Sc₂ZrO (space group Cmmm), (1 3 0) slab by DFT (r2SCAN) → work function 3.9 eV
Yb2MnFeO6 (space group P21/c) by DFT (r2SCAN) → density 8.47 g/cm³, energy above competing phases -1 meV/atom, cohesive energy 5.62 eV/atom
Al₂NbVTe₆ (space group C2/c) by r2SCAN+rVV10 → density 5.87 g/cm³, energy above competing phases 104 meV/atom, cohesive energy 3.88 eV/atom, states at Fermi level 0.08 per eV per atom
SrCdInSb2 (space group R-3m), start: HSE06 by G0W0 from HSE06 with spin-orbit coupling → margin of the class by G0W0 0.21 eV, inversion energy by G0W0 (negative if inverted) 0.21 eV, lasting inversion energy by G0W0 0.21 eV
Mn3RuSb4 (space group P-3m1) by r2SCAN+rVV10 → net magnetic moment 0.0 μB/atom
ReSi₁₈(NH)₉(NH₂)N₂₀ (space group P1) by hybrid DFT (HSE06) → computed band gap 2.8 eV
gallium selenide (GaSe) (space group Pa3̄), (2 2 1) slab by r2SCAN+rVV10 → surface energy 0.3 J/m2
BaTcO₃ (space group Pm3̄m), transition: Néel by HSE06 fit to orders → mean-field Néel temperature by the fit to orders in HSE06 1304 K, Curie-Weiss temperature by the fit to orders in HSE06 -1711 K, magnon bandwidth by the fit to orders in HSE06 222 meV, magnon speed by the fit to orders in HSE06 72.3 km/s
TlPr₂MnTe₅ (space group C2/m) by DFT (r2SCAN) → density 5.93 g/cm³, energy above competing phases 102 meV/atom
Sr3RuO5 (space group P4/mbm) by hybrid DFT (HSE06) → computed least direct gap 1.40 eV, density 5.63 g/cm³
BiSi2O4 (space group P-1) by r2SCAN+rVV10 → net magnetic moment 0.0 μB/atom
Co₃Pt₄Sb (space group I4/mmm) by DFT (r2SCAN) → formation energy -0.1 eV/atom
Hg₂Te (space group R3m) by r2SCAN+rVV10 → volume 32 Å³/atom
strontium phosphide (Sr₃P₂) (space group Pnma) by DFT (r2SCAN) → volume 30 Å³/atom
Zr₂AuIn₂ (space group P4/m) by DFT (r2SCAN) → volume 21 Å³/atom
MnGe (space group P213) by DFT (r2SCAN) → shear modulus 57 GPa, Young's modulus 138 GPa
wurtzite magnesium telluride, gap: G0W0, wavelength: 589, thickness: 500 by r2SCAN+rVV10 with independent particles and G0W0's gap, at 589 nm → refractive index at 589 nm, if that lies below the direct gap 2.26, birefringence at 589 nm, if that lies below the direct gap 0.017
MnPt₂ (space group I4/mmm) by DFT (r2SCAN) → net magnetic moment 0.0 μB/atom
BaHfSe₃ (space group Pnma) by r2SCANh → computed least direct gap 1.73 eV, computed band gap with spin-orbit coupling 1.52 eV, density 6.57 g/cm³, energy above competing phases 30 meV/atom
SnPo (space group Fm3̄m), (1 0 0) slab by r2SCAN+rVV10 → work function 4.0 eV
SnSi2O5 (space group C2) by r2SCAN+rVV10 → computed band gap 0.7 eV
SrMnGeO₅ (space group Pnnm) by r2SCAN+U → largest atomic moment 2.52 μB, magnetisation 0.00 T, lead of parallel spins over the best other order -24 meV per magnetic atom
Y₂IrO₅ (space group Pnma) by DFT (r2SCAN) → formation energy -2.6 eV/atom
SrTa₂H₆ (space group Cc) by DFT (r2SCAN) → energy above competing phases 28 meV/atom, states at Fermi level 0.30 per eV per atom